Simulation summary

At the r2SCAN+rVV10 level, the reaction PhCOOH → C7H5O2* + H* (by O-H scission, with the H going to the surface's N; PhCOOH = benzoic acid) on bare TiN(100) surface (1.16 nm² cell) shows a length of the new H-N bond in the product of 1.03 Å.
At the r2SCAN+rVV10 level, the reaction N-H* + Ta(NtBu)(NMe2)3 → N-Ta(NHtBu)(NMe2)3* (Ta(NtBu)(NMe2)3 = (tert-butylimido)tris(dimethylamido)tantalum) on a-Si3N4 with 4.3 NH2/nm² and 4.3 NH/nm² (1.16 nm² cell) (remark: its edge-sharing tetrahedra may be unusually reactive; one patch of a glass that a learned potential made; the slab has a lower form) shows a length of the new H-N bond in the product of 1.02 Å and a length of the new Ta-N bond in the product of 2.11 Å.